* CuRhMg4 (space group I422, No. 97): HSE06 hybrid DFT (remark: without LO-TO splitting) maximum zone-center phonon frequency (no LO-TO splitting) 283 cm-1